First-principles data

Formula  Space group  Theory  Reflectance dip wavelength [nm]  Reflectivity at the bottom of the spectral dip [%]
Ce1 H7 Ni4 Pd1  #216  r²SCAN  420  33